Calculated properties

[DFT-r2SCAN] Fe5CoMn6 in Immm: formation energy per atom = 0.1 eV per atom
[DFT-r2SCAN] TiCoPtZn in F-43m (remark: not the ground state): formation energy per atom = -0.6 eV per atom
[DFT-HSE06] CaYCo2Ga in Imm2: formation energy per atom = 0.1 eV per atom
[DFT-r2SCAN] ordered InSb0.5As0.5 in P-6m2: formation energy per atom = -0.1 eV per atom
[r²SCAN-L] Zn8SeS3Te4 in C2 (remark: doubtful: it includes the strain energy of another functional's geometry): formation energy per atom = -0.7 eV per atom
[MS-B86bl] LaMnAl6 in P4/mmm, spins ferromagnetic (remark: doubtful: it includes the strain energy of another functional's geometry): formation energy per atom = -0.2 eV per atom
[DFT (LDA)] ZrTa2WC4 in C2/m (remark: doubtful: it includes the strain energy of another functional's geometry): formation energy per atom = -0.6 eV per atom
[RPA@r²SCAN] Zr4C in Pm-3m: formation energy per atom = -0.3 eV per atom
[vdW-DF-C09] LiCuCl3 in Cmc21 (remark: doubtful: it includes the strain energy of another functional's geometry): formation energy per atom = -1.3 eV per atom
[DFT-r2SCAN] Ta5MoSi4 in P4/m: formation energy per atom = -0.6 eV per atom
[MACE-MPA-0 (machine-learned potential)] Pd2Co3In2 in C2/m: formation energy per atom = 0.0 eV per atom
[MACE-MPA-0 (machine-learned potential)] Ti3Cu2Ga3 in P-62m: formation energy per atom = -0.3 eV per atom
[PET-OMat-S (machine-learned potential)] Ti2TaAl in P4/mmm: formation energy per atom = -0.2 eV per atom
[DFT-HSE06] Ba2HfO4 in I4/mmm: formation energy per atom = -3.3 eV per atom
[DFT-r2SCAN] TaRu2Ni3Al4 in P4mm: formation energy per atom = -0.6 eV per atom
[TPSS] FeZn6Ga6 in C2/m (remark: doubtful: it includes the strain energy of another functional's geometry): formation energy per atom = 0.0 eV per atom
[MACE-MPA-0 (machine-learned potential)] Na4SrCSe in P-6m2 (remark: doubtful: it relaxed to a cell whose proportions differ from the given one's by over 8%): formation energy per atom = 0.1 eV per atom
[DFT-HSE06] CaSnTe2 in P4/mmm: formation energy per atom = -1.0 eV per atom
[DFT-r2SCAN] Ti3AsO2 in P-3m1: formation energy per atom = -1.9 eV per atom
[MS1] InAl3P2As2 in Cmm2: formation energy per atom = -0.6 eV per atom
[AM05] Al4ZrGeSe10 in Amm2 (remark: doubtful: it includes the strain energy of another functional's geometry): formation energy per atom = -0.6 eV per atom
[DFT-r2SCAN] W6Fe7 mu phase (remark: doubtful): formation energy per atom = 0.1 eV per atom
[DFT-PBEsol] Fr2Pt2Br3Cl3 in R-3m: formation energy per atom = -0.9 eV per atom
[rev-vdW-DF2] Mg2TeCl2 in P-3m1: formation energy per atom = -1.5 eV per atom
[DFT-r2SCAN] RbKMgSnTe4 in P4222: formation energy per atom = -0.8 eV per atom
[DFT-PBEsol] hR24-tungsten triboride: formation energy per atom = -0.3 eV per atom
[MACE-MPA-0 (machine-learned potential)] LaZnGa2 in Cmcm: formation energy per atom = -0.5 eV per atom
[DFT-r2SCAN] magnesium metaphosphate in C2/m: formation energy per atom = -2.4 eV per atom
[r²SCAN+SOC] CrB-type zirconium monosilicide (remark: doubtful: it includes the strain energy of another functional's geometry): formation energy per atom = -1.0 eV per atom [measured: ZrSi (orthorhombic): formation enthalpy -35.4 kcal/mol]
[SevenNet-l3i5 (machine-learned potential)] Cd6S2SeTe3 in P3m1: formation energy per atom = -0.5 eV per atom
[SCAN+rVV10] Hg2Be3SSe4 in R3m (remark: doubtful: it includes the strain energy of another functional's geometry): formation energy per atom = -0.6 eV per atom
[SCAN] AgAuSn in F-43m: formation energy per atom = -0.1 eV per atom